| compound | space group | functional | result |
|---|---|---|---|
| Br5Cl2K3Mn2 | #139 | r2SCAN+U+rVV10 | net moment 0.00 μB/atom |
| C10H11NO8Zn | #4 | r2SCAN+rVV10 | quadrupole coupling size (Zn) 12.3 MHz; highest NQR line (Zn) 3.50 MHz |